Computed values

NiAl, (11-20) film, about 8 Å thick ({110} on the underlying cubic axes), with Sn for the outermost Al by PBEsol => WF 4.30 eV
ordered Ge0.5Si0.5O2 (Pmmm, No. 47), point defect Fe_Ge (site 1 of 2), with 25% iron by PBE => computed widest DOS gap near the Fermi level E_F 0.730 eV, computed occupied-unoccupied gap 0.730 eV